Relaxed structures from a DFT study of these cases:
- interstitial Br in TaN (P-6m2); Br takes a site of N and pushes that atom out
- a neutral N vacancy in TaN (P-6m2)
- Br trapped at a vacancy of N in TaN (P-6m2)
- a neutral Ta vacancy in TaN (P-6m2)
- Br trapped at a vacancy of Ta in TaN (P-6m2)
- Br migration by the interstitial mechanism in TaN (P-6m2); at rest Br takes a site of N and pushes that atom out

They can include metastable forms, forms that only their symmetry keeps from distorting, and reference structures, such as a clean host or a free molecule. Many lattices were held, and may come from another functional. Learned potentials proposed many of the starting structures, and made any amorphous part.

A supercell (1 Br, 64 N and 64 Ta atoms), relaxed in r2SCAN:
129
Lattice="0 0 -11.5559 5.8809 -10.1861 0 -5.8809 -10.1861 0" pbc="T T T"
Ta 1.47 -17.703 -11.552
N -1.477 -16.119 -10.109
N 1.471 -16.095 -10.086
N -2.939 -13.617 -10.113
N 0.001 -13.576 -10.106
N 2.941 -13.576 -10.106
Br -4.411 -11.117 -10.058
N -1.419 -11.029 -10.093
N 1.47 -11.037 -10.103
N 4.36 -11.029 -10.093
N 0.025 -8.477 -10.108
N 2.916 -8.477 -10.108
N 1.471 -5.95 -10.113
N -1.463 -5.933 -10.109
N 0 -3.431 -10.114
N -0.12 -18.613 -10.009
N -2.82 -8.427 -10.009
Ta 1.471 -17.816 -8.662
Ta 0.002 -15.269 -8.66
Ta 2.939 -15.269 -8.66
Ta -1.462 -12.735 -8.664
Ta 1.471 -12.732 -8.663
Ta 4.403 -12.735 -8.664
Ta 0.027 -10.182 -8.658
Ta 2.914 -10.182 -8.658
Ta 1.471 -7.634 -8.663
Ta -0.007 -5.11 -8.664
Ta 2.948 -5.11 -8.664
Ta -2.821 -10.107 -8.582
Ta 5.762 -10.106 -8.581
Ta -1.439 -7.609 -8.646
Ta 4.381 -7.609 -8.646
Ta 1.471 -2.701 -8.554
N -0.011 -18.65 -7.196
N -1.469 -16.12 -7.212
N 1.471 -16.126 -7.223
N -2.914 -13.604 -7.198
N 0.001 -13.579 -7.225
N 2.94 -13.579 -7.225
N -4.41 -11.034 -7.178
N -1.444 -11.036 -7.204
N 1.47 -11.036 -7.217
N 4.385 -11.036 -7.203
N -2.929 -8.464 -7.197
N 0.013 -8.486 -7.21
N 2.929 -8.486 -7.21
N -1.471 -5.934 -7.212
N 1.471 -5.948 -7.214
N -0.026 -3.418 -7.198
Ta 1.471 -17.819 -5.768
Ta 0.002 -15.278 -5.778
Ta 2.939 -15.278 -5.778
Ta -1.461 -12.736 -5.775
Ta 1.47 -12.733 -5.78
Ta 4.402 -12.736 -5.775
Ta -2.94 -10.186 -5.761
Ta 0.006 -10.185 -5.774
Ta 2.935 -10.185 -5.774
Ta -1.465 -7.635 -5.771
Ta 1.471 -7.64 -5.777
Ta 4.406 -7.634 -5.771
Ta -0.003 -5.098 -5.775
Ta 2.944 -5.098 -5.774
Ta 1.471 -2.549 -5.765
Ta 0 0 -5.761
N -0.002 -18.67 -4.336
N -1.466 -16.122 -4.342
N 1.471 -16.127 -4.333
N -2.924 -13.592 -4.348
N 0.005 -13.584 -4.339
N 2.936 -13.584 -4.339
N -4.41 -11.04 -4.344
N -1.46 -11.042 -4.339
N 1.47 -11.04 -4.339
N 4.401 -11.042 -4.339
N -2.938 -8.484 -4.336
N 0.007 -8.491 -4.342
N 2.934 -8.491 -4.341
N -1.474 -5.936 -4.342
N 1.47 -5.945 -4.34
N -0.016 -3.406 -4.348
Ta 0.002 -15.277 -2.895
Ta 2.939 -15.277 -2.895
Ta -1.456 -12.742 -2.905
Ta 1.471 -12.735 -2.896
Ta 4.397 -12.742 -2.905
Ta -2.937 -10.196 -2.906
Ta 0.013 -10.188 -2.904
Ta 2.928 -10.188 -2.904
Ta -4.41 -7.639 -2.888
Ta -1.45 -7.63 -2.909
Ta 1.471 -7.638 -2.895
Ta 4.392 -7.63 -2.909
Ta -0.002 -5.101 -2.901
Ta 2.943 -5.101 -2.901
Ta 1.471 -2.576 -2.939
Ta -0.003 -0.01 -2.906
N -4.41 -11.178 -1.59
N -0.111 -18.621 -1.545
N -1.475 -16.123 -1.451
N 1.471 -16.099 -1.462
N -2.919 -13.614 -1.474
N -1.415 -11.06 -1.492
N 4.357 -11.06 -1.492
N 1.471 -11.039 -1.459
N 0.019 -8.482 -1.455
N 2.922 -8.482 -1.455
N -2.829 -8.435 -1.545
N -1.465 -5.937 -1.451
N 1.471 -5.947 -1.454
N -0.021 -3.428 -1.474
N 0.004 -13.582 -1.448
N 2.937 -13.582 -1.448
Ta -2.711 -10.167 -0.079
Ta 5.653 -10.167 -0.079
Ta 1.471 -2.672 -0.122
Ta -0.007 -15.259 0
Ta 2.948 -15.259 0
Ta -1.455 -12.749 -0.004
Ta 1.471 -12.735 -0.002
Ta 4.397 -12.749 -0.004
Ta 0.054 -10.176 -0.005
Ta 2.887 -10.176 -0.005
N -4.41 -9.378 -0.029
Ta -1.447 -7.616 -0.002
Ta 1.471 -7.628 -0.004
Ta 4.388 -7.616 -0.002
Ta -0.004 -5.109 -0.006
Ta 2.945 -5.109 -0.006

A supercell (1 Br, 64 N and 64 Ta atoms), relaxed in r2SCAN:
129
Lattice="0 0 -11.5559 5.8809 -10.1861 0 -5.8809 -10.1861 0" pbc="T T T"
Ta 1.469 -7.632 -11.554
Ta 0.006 -5.099 -11.553
Ta 2.932 -5.099 -11.553
Ta -1.438 -7.621 -11.546
Ta 4.376 -7.622 -11.546
Ta 1.469 -2.588 -11.547
Br -4.413 -9.339 -10.738
N -1.503 -16.101 -10.102
N 1.469 -16.066 -10.079
N -2.933 -13.625 -10.103
N 0.003 -13.581 -10.096
N 2.935 -13.581 -10.096
N -1.417 -11.069 -10.08
N 4.355 -11.069 -10.08
N 1.469 -11.042 -10.097
N 0.038 -8.478 -10.103
N 2.899 -8.478 -10.103
N -1.44 -5.916 -10.102
N 1.469 -5.944 -10.106
N -0.011 -3.439 -10.103
N -0.304 -18.499 -9.929
N -4.412 -11.388 -9.932
N -2.64 -8.314 -9.928
Ta 1.469 -17.787 -8.667
Ta -0.007 -15.263 -8.657
Ta 2.945 -15.263 -8.657
Ta -1.46 -12.747 -8.658
Ta 1.469 -12.734 -8.661
Ta 4.397 -12.747 -8.658
Ta -2.908 -10.206 -8.669
Ta 0.016 -10.191 -8.658
Ta 2.921 -10.191 -8.658
Ta 5.846 -10.206 -8.669
Ta 1.469 -7.635 -8.655
Ta 0.003 -5.097 -8.655
Ta 2.934 -5.097 -8.655
Ta -1.385 -7.591 -8.606
Ta 4.323 -7.591 -8.606
Ta 1.469 -2.647 -8.607
N -0.01 -18.671 -7.219
N -1.473 -16.111 -7.192
N 1.469 -16.127 -7.227
N -2.927 -13.594 -7.192
N 0.001 -13.582 -7.22
N 2.936 -13.582 -7.22
N -4.412 -11.047 -7.22
N -1.469 -11.038 -7.228
N 1.469 -11.04 -7.22
N 4.407 -11.038 -7.228
N -2.933 -8.485 -7.219
N 0.015 -8.498 -7.192
N 2.922 -8.498 -7.192
N -1.47 -5.925 -7.192
N 1.469 -5.944 -7.2
N -0.016 -3.408 -7.192
Ta -0.002 -15.28 -5.779
Ta -1.472 -12.734 -5.779
Ta 1.469 -12.733 -5.783
Ta -5.88 -10.186 -5.783
Ta -2.944 -10.186 -5.783
Ta -0.001 -10.187 -5.779
Ta 2.939 -10.187 -5.779
Ta -4.412 -7.643 -5.782
Ta -1.471 -7.64 -5.761
Ta 1.469 -7.641 -5.764
Ta 4.409 -7.64 -5.761
Ta -2.942 -5.094 -5.779
Ta -0.002 -5.094 -5.765
Ta 2.939 -5.094 -5.765
Ta -1.472 -2.548 -5.779
Ta 1.469 -2.548 -5.762
N 0.002 -18.678 -4.332
N -1.473 -16.127 -4.332
N 1.469 -16.129 -4.346
N -2.941 -13.585 -4.333
N 0.001 -13.582 -4.348
N 2.936 -13.582 -4.348
N -4.412 -11.033 -4.333
N -1.471 -11.037 -4.347
N 1.469 -11.04 -4.347
N 4.408 -11.037 -4.347
N -2.945 -8.492 -4.332
N 0.001 -8.49 -4.332
N 2.936 -8.49 -4.332
N -1.471 -5.941 -4.332
N 1.469 -5.944 -4.328
N -0.003 -3.399 -4.333
Ta 1.469 -17.823 -2.899
Ta -0.008 -15.27 -2.914
Ta -1.466 -12.745 -2.914
Ta 1.469 -12.734 -2.907
Ta -2.939 -10.189 -2.899
Ta 0.011 -10.187 -2.914
Ta 2.927 -10.187 -2.914
Ta 5.876 -10.189 -2.899
Ta -1.468 -7.639 -2.89
Ta 1.469 -7.637 -2.887
Ta 4.406 -7.639 -2.89
Ta -2.936 -5.084 -2.914
Ta 0.002 -5.096 -2.887
Ta 2.936 -5.096 -2.887
Ta -1.478 -2.559 -2.914
Ta 1.469 -2.552 -2.891
N -0.051 -18.649 -1.468
N 1.469 -16.031 -1.538
N -2.939 -13.595 -1.45
N 0.002 -13.582 -1.47
N 2.935 -13.582 -1.47
N -4.412 -11.094 -1.468
N -1.385 -11.087 -1.538
N 4.322 -11.087 -1.538
N 1.469 -11.041 -1.469
N -2.892 -8.463 -1.468
N 0.009 -8.487 -1.45
N 2.928 -8.487 -1.45
N -0.004 -3.409 -1.45
N -1.48 -16.122 -1.45
N -1.464 -5.936 -1.45
N 1.469 -5.944 -1.447
Ta 1.469 -17.475 -0.068
Ta -2.639 -10.364 -0.069
Ta 5.575 -10.366 -0.07
Ta -0.03 -15.227 -0.008
Ta 2.967 -15.227 -0.008
Ta -1.439 -12.785 -0.008
Ta 4.376 -12.786 -0.008
Ta 1.469 -12.734 -0.005
Ta 0.059 -10.19 -0.008
Ta 2.878 -10.19 -0.008

A supercell (1 Br, 64 N and 64 Ta atoms), relaxed in r2SCAN:
129
Lattice="0 0 -11.5559 5.8809 -10.1861 0 -5.8809 -10.1861 0" pbc="T T T"
Ta 0.004 -15.286 -11.55
Ta 4.412 -7.646 -11.554
Ta -1.404 -12.81 -11.501
Ta 1.502 -12.761 -11.546
Ta 0.102 -10.206 -11.499
Br -3.844 -9.75 -10.821
N -0.077 -18.636 -10.068
N -1.472 -16.13 -10.11
N 1.47 -16.095 -10.108
N -2.949 -13.597 -10.115
N 0.027 -13.6 -10.079
N 2.939 -13.594 -10.104
N 1.499 -11.054 -10.077
N 4.33 -11.058 -10.113
N 0.033 -8.475 -10.107
N 2.942 -8.485 -10.109
N -1.431 -5.906 -10.108
N 1.48 -5.945 -10.115
N -0.034 -3.484 -10.127
N -4.897 -11.416 -10.041
N -1.365 -11.067 -9.997
N -2.785 -8.11 -9.925
Ta -2.936 -15.282 -8.666
Ta -0.002 -15.271 -8.656
Ta 2.947 -15.257 -8.66
Ta 4.391 -12.752 -8.669
Ta -1.46 -12.727 -8.652
Ta 2.932 -10.187 -8.658
Ta 5.84 -10.198 -8.661
Ta 1.491 -7.632 -8.663
Ta 4.4 -7.63 -8.66
Ta 0.013 -5.091 -8.666
Ta 1.451 -2.59 -8.662
Ta 1.476 -17.782 -8.647
Ta 1.478 -12.739 -8.649
Ta 0.026 -10.189 -8.642
Ta -2.836 -10.121 -8.649
Ta -1.4 -7.562 -8.622
N -4.426 -11.045 -7.261
N -0.009 -18.667 -7.228
N -1.47 -16.122 -7.218
N 1.471 -16.11 -7.22
N -2.93 -13.589 -7.211
N 0.002 -13.579 -7.211
N 2.938 -13.579 -7.219
N -1.448 -11.037 -7.209
N 1.475 -11.037 -7.207
N 4.398 -11.042 -7.23
N 0.028 -8.481 -7.196
N 2.941 -8.487 -7.215
N -2.917 -8.442 -7.225
N -1.459 -5.912 -7.203
N 1.481 -5.939 -7.216
N -0.006 -3.405 -7.223
Ta -2.95 -10.177 -5.861
Ta 1.461 -17.803 -5.8
Ta -2.939 -15.276 -5.777
Ta -0.005 -15.269 -5.778
Ta 2.94 -15.267 -5.778
Ta -1.474 -12.726 -5.777
Ta 1.465 -12.729 -5.772
Ta 4.403 -12.735 -5.786
Ta 0 -10.182 -5.771
Ta 2.933 -10.186 -5.779
Ta 5.863 -10.186 -5.811
Ta -1.454 -7.613 -5.783
Ta 1.475 -7.636 -5.772
Ta 4.403 -7.633 -5.78
Ta 0.005 -5.088 -5.776
Ta 1.46 -2.56 -5.805
N -0.028 -18.661 -4.36
N -4.512 -11.105 -4.434
N -1.487 -11.025 -4.373
N 4.387 -11.041 -4.358
N -2.932 -8.367 -4.422
N -1.475 -16.122 -4.337
N 1.461 -16.108 -4.35
N -2.947 -13.575 -4.342
N -0.006 -13.578 -4.332
N 2.938 -13.582 -4.338
N 1.465 -11.036 -4.332
N -0.006 -8.486 -4.332
N 2.934 -8.488 -4.337
N -1.466 -5.929 -4.336
N 1.472 -5.942 -4.333
N -0.01 -3.406 -4.345
Ta -3.149 -10.073 -3.222
Ta 1.431 -17.782 -2.923
Ta -2.94 -15.278 -2.893
Ta -0.004 -15.277 -2.894
Ta -1.449 -12.729 -2.884
Ta 1.484 -12.745 -2.888
Ta 4.4 -12.747 -2.905
Ta 0.008 -10.21 -2.883
Ta 2.932 -10.188 -2.9
Ta 5.818 -10.183 -2.932
Ta -1.48 -7.625 -2.908
Ta 1.468 -7.643 -2.889
Ta 4.397 -7.635 -2.893
Ta -2.937 -5.087 -2.898
Ta 0.002 -5.099 -2.897
Ta 1.447 -2.554 -2.923
N -4.525 -11.085 -1.583
N -2.966 -8.38 -1.567
N 1.471 -16.102 -1.458
N -2.917 -13.601 -1.458
N 2.947 -13.599 -1.453
N 4.365 -11.065 -1.477
N -1.464 -5.953 -1.453
N 1.474 -5.947 -1.454
N -0.001 -3.412 -1.464
N -0.012 -18.676 -1.443
N -1.47 -16.137 -1.445
N 0.04 -13.649 -1.438
N -0.933 -11.349 -1.372
N 1.54 -11.046 -1.445
N 0.024 -8.505 -1.449
N 2.943 -8.49 -1.447
Ta -2.507 -10.436 -0.974
Ta 1.49 -17.703 -0.008
Ta 4.385 -12.772 -0.009
Ta 5.728 -10.303 -0.024
Ta 2.927 -10.192 0.001
Ta -1.458 -7.653 -0.004
Ta 1.479 -7.64 -0.002
Ta -2.925 -5.088 -0.001
Ta 0.002 -5.11 -0.008
Ta 2.945 -5.103 -0.005
Ta 1.457 -2.576 -0.029

A supercell (1 Br, 63 N and 64 Ta atoms), relaxed in r2SCAN:
128
Lattice="0 0 -11.5559 5.8809 -10.1861 0 -5.8809 -10.1861 0" pbc="T T T"
Ta -1.448 -12.73 -11.553
Ta 1.448 -12.73 -11.553
Ta -2.926 -10.17 -11.553
Ta 0 -10.187 -11.553
Ta 2.926 -10.17 -11.553
Ta -1.478 -7.661 -11.553
Ta 1.478 -7.661 -11.553
Ta -4.296 -12.668 -11.466
Ta 4.296 -12.668 -11.466
Ta 0 -5.225 -11.466
N 0 -18.676 -10.116
N -1.471 -16.129 -10.116
N 1.471 -16.129 -10.116
N -2.916 -13.586 -10.091
N 0 -13.583 -10.107
N 2.915 -13.586 -10.091
N -4.401 -11.014 -10.091
N -1.464 -11.033 -10.104
N 1.464 -11.033 -10.104
N 4.401 -11.013 -10.091
N -2.941 -8.489 -10.107
N 0 -8.497 -10.105
N 2.941 -8.489 -10.108
N -1.485 -5.963 -10.091
N 1.485 -5.963 -10.091
N 0 -3.397 -10.074
Ta 0 -20.366 -8.661
Ta -2.934 -15.284 -8.661
Ta 0 -15.281 -8.667
Ta 2.934 -15.284 -8.661
Ta -1.465 -12.733 -8.661
Ta 1.465 -12.733 -8.661
Ta -2.937 -10.183 -8.661
Ta 0 -10.187 -8.665
Ta 2.937 -10.183 -8.661
Ta -4.412 -7.64 -8.667
Ta -1.472 -7.646 -8.661
Ta 1.472 -7.646 -8.661
Ta 4.412 -7.64 -8.667
Ta 0 -5.095 -8.649
Ta -1.471 -2.548 -8.649
Ta 1.471 -2.548 -8.649
N 0 -18.674 -7.223
N -1.468 -16.131 -7.223
N 1.468 -16.131 -7.223
N -2.934 -13.586 -7.223
N 0 -13.585 -7.223
N 2.934 -13.586 -7.223
N -4.41 -11.029 -7.223
N -1.469 -11.035 -7.223
N 1.469 -11.035 -7.223
N 4.41 -11.029 -7.223
N -2.942 -8.489 -7.223
N 0 -8.491 -7.223
N 2.942 -8.489 -7.223
N -1.476 -5.947 -7.223
N 1.476 -5.947 -7.223
N 0 -3.396 -7.223
Ta 0 -20.366 -5.785
Ta -2.934 -15.284 -5.785
Ta 0 -15.281 -5.778
Ta 2.934 -15.284 -5.784
Ta -1.465 -12.733 -5.784
Ta 1.465 -12.733 -5.784
Ta -2.937 -10.183 -5.784
Ta 0 -10.187 -5.78
Ta 2.937 -10.183 -5.784
Ta -4.412 -7.64 -5.778
Ta -1.472 -7.646 -5.784
Ta 1.472 -7.646 -5.784
Ta 4.412 -7.64 -5.778
Ta 0 -5.094 -5.796
Ta -1.471 -2.548 -5.796
Ta 1.471 -2.548 -5.796
N -2.916 -13.586 -4.354
N 2.916 -13.586 -4.355
N -4.401 -11.014 -4.354
N 4.401 -11.013 -4.354
N -1.485 -5.963 -4.354
N 1.485 -5.963 -4.354
N 0 -3.397 -4.371
N 0 -18.676 -4.329
N -1.471 -16.129 -4.33
N 1.471 -16.129 -4.329
N 0 -13.583 -4.338
N -1.464 -11.032 -4.341
N 1.464 -11.032 -4.341
N -2.941 -8.489 -4.338
N 0 -8.497 -4.341
N 2.941 -8.489 -4.338
Ta -4.296 -12.668 -2.979
Ta 4.296 -12.668 -2.98
Ta 0 -5.226 -2.98
Ta 0 -20.369 -2.89
Ta -1.468 -17.825 -2.89
Ta 1.468 -17.825 -2.889
Ta -2.937 -15.282 -2.89
Ta 0 -15.282 -2.889
Ta 2.937 -15.282 -2.89
Ta -1.448 -12.73 -2.893
Ta 1.448 -12.73 -2.893
Ta -2.926 -10.17 -2.893
Ta 0 -10.187 -2.892
Ta 2.926 -10.17 -2.893
Ta -1.478 -7.661 -2.893
Ta 1.478 -7.661 -2.893
N 0 -18.679 -1.445
N -1.474 -16.127 -1.445
N 1.474 -16.127 -1.445
N -2.916 -13.561 -1.445
N 0 -13.582 -1.445
N 2.916 -13.561 -1.445
N -4.38 -11.026 -1.445
N -1.458 -11.029 -1.445
N 1.458 -11.029 -1.445
N 4.38 -11.026 -1.445
N -2.94 -8.489 -1.445
N 0 -8.504 -1.445
N 2.94 -8.489 -1.445
N -1.464 -5.975 -1.445
N 1.464 -5.974 -1.445
Br 0 -3.396 -1.445
Ta 0 -20.369 0.001
Ta -1.468 -17.826 0
Ta 1.468 -17.826 0
Ta -2.937 -15.282 0.001
Ta 0 -15.282 0
Ta 2.937 -15.282 0.001

A supercell (1 Br, 64 N and 63 Ta atoms), relaxed in r2SCAN:
128
Lattice="0 0 -11.5559 5.8809 -10.1861 0 -5.8809 -10.1861 0" pbc="T T T"
Ta -1.442 -17.807 -11.55
Ta 1.44 -17.807 -11.55
Ta -4.381 -12.717 -11.55
Ta 4.378 -12.717 -11.551
Ta -2.939 -10.222 -11.551
Ta -0.001 -10.185 -11.555
Ta 2.936 -10.221 -11.551
Ta -1.482 -7.646 -11.553
Ta 1.479 -7.646 -11.553
Ta -2.941 -5.094 -11.555
Ta -0.001 -5.082 -11.553
Ta 2.938 -5.094 -11.555
N -1.475 -16.126 -10.119
N 1.473 -16.126 -10.119
N -2.941 -13.588 -10.119
N -0.001 -13.582 -10.113
N 2.938 -13.587 -10.119
N -1.467 -11.034 -10.118
N 1.464 -11.034 -10.118
N -2.958 -8.499 -10.128
N -0.001 -8.49 -10.116
N 2.955 -8.499 -10.128
N -1.471 -5.943 -10.116
N 1.469 -5.943 -10.116
N -0.001 -3.378 -10.128
N -0.001 -18.548 -9.978
N -4.299 -11.1 -9.977
N 4.297 -11.1 -9.977
Ta -1.466 -17.81 -8.654
Ta 1.463 -17.81 -8.654
Ta -0.001 -15.272 -8.663
Ta -4.395 -12.736 -8.654
Ta -1.465 -12.737 -8.663
Ta 1.462 -12.737 -8.663
Ta 4.392 -12.736 -8.654
Ta -2.93 -10.2 -8.654
Ta -0.001 -10.184 -8.665
Ta 2.927 -10.2 -8.654
Ta 5.88 -10.186 -8.705
Ta -1.471 -7.639 -8.668
Ta 1.468 -7.639 -8.668
Ta -2.94 -5.095 -8.665
Ta -0.001 -5.094 -8.668
Ta 2.937 -5.094 -8.665
N -0.001 -18.673 -7.217
N -1.472 -16.123 -7.215
N 1.469 -16.123 -7.215
N -2.937 -13.586 -7.215
N -0.001 -13.582 -7.219
N 2.934 -13.586 -7.215
N -4.41 -11.037 -7.218
N -1.466 -11.038 -7.215
N 1.464 -11.038 -7.215
N 4.407 -11.037 -7.218
N -2.938 -8.487 -7.215
N -0.001 -8.488 -7.223
N 2.935 -8.487 -7.215
N -1.47 -5.944 -7.223
N 1.468 -5.943 -7.223
N -0.001 -3.401 -7.215
Ta -0.001 -15.279 -5.777
Ta 2.938 -15.279 -5.778
Ta -1.471 -12.733 -5.777
Ta 1.468 -12.733 -5.777
Ta -2.942 -10.184 -5.777
Ta -0.001 -10.187 -5.778
Ta 2.939 -10.184 -5.777
Ta 5.88 -10.186 -5.781
Ta -4.41 -7.641 -5.777
Ta -1.471 -7.639 -5.778
Ta 1.468 -7.639 -5.778
Ta 4.407 -7.641 -5.777
Ta -0.001 -5.094 -5.778
Ta 2.94 -5.093 -5.778
Ta -1.47 -2.548 -5.777
Ta 1.467 -2.548 -5.777
N -0.001 -18.686 -4.323
N -1.474 -16.124 -4.336
N 1.471 -16.124 -4.336
N -2.939 -13.587 -4.337
N -0.001 -13.582 -4.334
N 2.936 -13.587 -4.337
N -4.421 -11.03 -4.322
N -1.466 -11.036 -4.337
N 1.463 -11.036 -4.337
N 4.419 -11.03 -4.322
N -2.937 -8.486 -4.338
N -0.001 -8.487 -4.332
N 2.934 -8.486 -4.338
N -1.469 -5.944 -4.331
N 1.466 -5.944 -4.331
N -0.001 -3.402 -4.338
Ta -1.477 -17.799 -2.903
Ta 1.474 -17.799 -2.903
Ta -0.001 -15.267 -2.891
Ta -4.391 -12.751 -2.903
Ta 4.388 -12.751 -2.903
Ta -1.46 -12.739 -2.891
Ta 1.457 -12.739 -2.891
Ta -2.914 -10.195 -2.903
Ta -0.001 -10.183 -2.888
Ta 2.911 -10.195 -2.903
Ta -1.468 -7.638 -2.887
Ta 1.466 -7.638 -2.887
Ta -2.938 -5.095 -2.887
Ta -0.001 -5.096 -2.887
Ta 2.936 -5.095 -2.887
Ta 5.879 -10.186 -2.825
N -0.001 -18.419 -1.569
N -4.183 -11.166 -1.571
N 4.181 -11.166 -1.571
N -1.482 -16.114 -1.436
N 1.479 -16.115 -1.436
N -2.934 -13.599 -1.436
N -0.001 -13.582 -1.442
N 2.931 -13.599 -1.436
N -1.453 -11.035 -1.437
N 1.45 -11.035 -1.437
N -2.956 -8.498 -1.431
N -0.001 -8.488 -1.438
N 2.953 -8.498 -1.431
N -1.47 -5.944 -1.438
N 1.467 -5.944 -1.438
N -0.002 -3.38 -1.43
Br 0 -0.01 -0.233
Ta -0.001 -15.273 0.001
Ta -1.466 -12.737 0.001
Ta 1.463 -12.736 0.001
